LaB3C3 (R3m); DFT-LDA; formation enthalpy -0.10 eV/atom
BaCaZr2O6 (P4/mmm); DFT-LDA; formation enthalpy -3.55 eV/atom
WMoGeSi3 (Amm2); TPSS (remark: doubtful: it includes the strain energy of another functional's geometry); formation enthalpy -0.38 eV/atom
MnBaF4 (Cmc21), FM state; r2SCAN meta-GGA; formation enthalpy -3.57 eV/atom
Cu2RuNiCo4 (P2/m); PET-OMat-S (machine-learned potential); formation enthalpy 0.18 eV/atom
NbTaInYO8 (P2); DFT (PBEsol); formation enthalpy -2.85 eV/atom
4H-ZnS, relaxed from P63mc polymorph 2; DFT (PBE) (remark: doubtful: the k-mesh, or the interpolation on it, may be too coarse); formation enthalpy -0.83 eV/atom; vs experiment: ZnS (sphalerite, F-43m): formation enthalpy = -206.9 kJ/mol, or -1.0722 eV/atom (298.15 K)
Sc2LuF9 (Cmmm); DFT (PBEsol); formation enthalpy -3.98 eV/atom
CoOs (Pm-3m); PET-OMat-S (machine-learned potential); formation enthalpy 0.38 eV/atom
MoTaS3Se (P-3m1); PBE+D3(BJ); formation enthalpy -0.96 eV/atom
Sn2S3Te (P3m1); optB88-vdW; formation enthalpy -0.41 eV/atom
In2LaN3 (P-3m1); r²SCAN+rVV10+SOC; formation enthalpy -0.49 eV/atom
SnAuLu (F-43m); DFT (PBEsol); formation enthalpy -0.84 eV/atom
AlAs (Cmcm); DFT (PBEsol); formation enthalpy -0.23 eV/atom; vs experiment: AlAs (F-43m): formation enthalpy = -116.32 kJ/mol (298.15 K)
Sn2LaKTe6 (P4/mmm); r2SCAN meta-GGA (remark: doubtful: it includes the strain energy of another functional's geometry); formation enthalpy -0.60 eV/atom
Ga3InSb4 (P-4m2); DFT (PBE) (remark: doubtful: it includes the strain energy of another functional's geometry); formation enthalpy -0.13 eV/atom